Computed values

Calculations on Ag substituting for Sn (site 1 of 4) in Sn4Ge2SeTe5 [P3m1] (1 in 12) with PET-OMat-S (machine-learned potential) yield a substitution energy of 0.44 eV.